Compound & Space group & Case & Method & Remark & Work function Φ [eV] \\
\hline
Pd$_2$Y$_7$S$_2$ & Imm2, #44 & (010) surface plane, 22.3 Å slab & HSE06 & - & 3.61 \\
IrV$_2$Ti & F-43m, #216 & (110) surface plane, 6.4 Å slab & r2SCAN+D3(BJ)-ATM+SOC & - & 4.56 \\
GaFeMn$_2$ & Fm-3m, #225 & (110) surface plane, 6.1 Å slab & LDA & - & 4.43 \\
BiSrBaF$_2$ & I4mm, #107 & (100) surface plane, 4.1 Å slab & r²SCAN & - & 3.55 \\
SnInY$_4$C$_2$ & P-6m2, #187 & (11-20) surface plane, 5.4 Å slab & HSE06 & doubtful & 2.94 \\
Ni3In2 & P63/mmc & (10-11) surface, 8.5 Å film & HSE06 & - & 4.26 \\
NbHf$_2$CN$_2$ & I4mm, #107 & (100) surface plane, 9.5 Å slab & rev-vdW-DF2 & - & 3.67 \\
AgCr$_2$S$_4$ & C2/m, #12 & (001) surface plane, 15.8 Å slab & LDA & - & 5.23 \\
Ru$_2$WV$_3$ & Cmmm, #65 & (010) surface plane, 19.1 Å slab & optPBE-vdW & - & 4.87 \\
TaZr$_3$Se$_8$ & R-3m, #166 & nanosheet, 2 layers thick & rVV10 & - & 5.16 \\
LaHfAu2Ga2 & P-6m2 & (11-20) surface, 6.7 Å film & PBEsol & - & 4.06 \\
Al$_5$AgTi$_4$ & P4/mmm, #123 & (110) surface plane, 4.0 Å slab & HSE06 & - & 3.86 \\
CrRh & P4/mmm & (110) surface, 5.5 Å film & r²SCAN & - & 4.51 \\
GaInYN$_3$ & - & film with its surfaces parallel to the (100) planes, film thickness ~11 Å, plane indexed on the ordered lattice, As replacing the outermost N atoms & r²SCAN & - & 5.37 \\
TiPd2In & P63/mmc & (10-10) surface, 11.4 Å film & PBEsol & - & 4.61 \\
ScCoGe & - & (10-10) film, about 11 Å thick (on the ordered crystal's own axes), with Y for the outermost Sc & r²SCAN & - & 3.16 \\